{"formula": "CuZr5Ge3", "sg": "#193", "xc": "DFT (r2SCAN)", "real dielectric function ε1(633 nm)": 4.5, "imaginary part of the dielectric constant at a wavelength of 633 nm": 17}
{"formula": "Ga3Ni2Ti3", "sg": "#189", "xc": "DFT (r2SCAN)", "real dielectric function ε1(633 nm)": 1.7, "imaginary part of the dielectric constant at a wavelength of 633 nm": 27}
{"formula": "Pd6Sr2Ge", "sg": "#225", "xc": "DFT (r2SCAN)", "real dielectric function ε1(633 nm)": 0.84, "imaginary part of the dielectric constant at a wavelength of 633 nm": 16}
{"formula": "MgRh3In3", "sg": "R-3m", "xc": "DFT (r2SCAN)", "real dielectric function ε1(633 nm)": -8.1, "imaginary part of the dielectric constant at a wavelength of 633 nm": 19}
{"formula": "Al2Rh2La", "sg": "#139", "xc": "DFT (r2SCAN)", "real dielectric function ε1(633 nm)": -1.0, "imaginary part of the dielectric constant at a wavelength of 633 nm": 17}
{"formula": "AuNb2Hf2", "sg": "#139", "xc": "DFT (r2SCAN)", "real dielectric function ε1(633 nm)": 0.62, "imaginary part of the dielectric constant at a wavelength of 633 nm": 25}
{"formula": "ordered YNi2Sn0.5Ge1.5", "sg": "#115", "xc": "DFT (r2SCAN)", "real dielectric function ε1(633 nm)": -2.1, "imaginary part of the dielectric constant at a wavelength of 633 nm": 13}
{"formula": "TiMnAu4", "sg": "P4/mmm", "xc": "DFT (r2SCAN)", "real dielectric function ε1(633 nm)": 2.5, "imaginary part of the dielectric constant at a wavelength of 633 nm": 16}
{"formula": "PdCo2Te6", "sg": "#162", "xc": "r²SCAN+rVV10", "real dielectric function ε1(633 nm)": -0.72, "imaginary part of the dielectric constant at a wavelength of 633 nm": 23}
{"formula": "Sr2Pd3Bi4", "sg": "Fmmm", "xc": "r²SCAN+rVV10", "real dielectric function ε1(633 nm)": 1.2, "imaginary part of the dielectric constant at a wavelength of 633 nm": 17}
{"formula": "MgZr4InN2", "sg": "P-6m2", "xc": "DFT (r2SCAN)", "real dielectric function ε1(633 nm)": 2.4, "imaginary part of the dielectric constant at a wavelength of 633 nm": 18}
{"formula": "La2Ag5Al3", "sg": "P-4m2", "xc": "DFT (r2SCAN)", "real dielectric function ε1(633 nm)": -11, "imaginary part of the dielectric constant at a wavelength of 633 nm": 16}
{"formula": "BiSnInCa", "sg": "#47", "xc": "r²SCAN+rVV10", "real dielectric function ε1(633 nm)": -19, "imaginary part of the dielectric constant at a wavelength of 633 nm": 20}
{"formula": "Cu4AuBi", "sg": "F-43m", "xc": "DFT (r2SCAN)", "real dielectric function ε1(633 nm)": -11, "imaginary part of the dielectric constant at a wavelength of 633 nm": 18}
{"formula": "AuPt3Fe2", "sg": "#123", "xc": "DFT (r2SCAN)", "real dielectric function ε1(633 nm)": -6.7, "imaginary part of the dielectric constant at a wavelength of 633 nm": 27}
{"formula": "Heusler PbMnRh2", "xc": "DFT (r2SCAN)", "real dielectric function ε1(633 nm)": 2.5, "imaginary part of the dielectric constant at a wavelength of 633 nm": 17}